Calculated properties

Task: estimate the r2SCAN with the gap of HSE06, with independent particles result for monoclinic Ti5Sc2O13 in #15.
Answer: k_film(365 nm) 0.00 and optical constant n of the film at a wavelength of 365 nm 2.56

Task: estimate the r2SCAN+rVV10 result for rhombohedral ZrHfAsTe in #160.
Answer: B0 110 GPa

Task: estimate the AMSET without the carriers' screening of phonons (r2SCAN's bands fitted to HSE06's, with spin-orbit coupling) result for rhombohedral GaGeAsTe in #160 (temperature: 300, bands: hse06, carriers: electrons, doping: 19).
Answer: AMSET electron drift mobility at room temperature 2600 cm²/Vs, electron drift mobility along the second-best axis at room temperature from AMSET 3030 cm²/Vs, relative contribution of polar optical phonons to electron scattering in the pure crystal at room temperature 76 %, intrinsic electron–polar-phonon scattering rate at room temperature 3.4 per ps, μe (n = 10¹⁹ cm⁻³, 300 K, AMSET) 533 cm²/Vs and electrical conductivity σ calculated with AMSET for 10¹⁹ cm⁻³ electron doping at room temperature 855 S/cm

Q: What does Boltzmann transport at a constant relaxation time (r2SCAN's bands fitted to HSE06's, with spin-orbit coupling) give for monoclinic HfCuCsTe3 in #11 (temperature: 600, bands: hse06, doping: 19)?
A: The thermopower at 600 K for 10¹⁹ cm⁻³ hole doping within the constant scattering time approximation is 323 μV K⁻¹, the hole inertial (conductivity) effective mass at 600 K for p = 10¹⁹ cm⁻³ is 0.47 m_0, the complexity factor at 600 K under 10¹⁹ cm⁻³ hole doping is 1.6, the power factor S²σ at optimal hole doping at 600 K for a relaxation time of 10 fs is 11.3 μW/(cm K²), the maximum p-type power factor along the best axis at 600 K (τ = 10 fs) is 19.9 μW/(cm K²) and the p-type power factor anisotropy at 600 K (best-axis peak over worst-axis value at the same doping) is 220.3.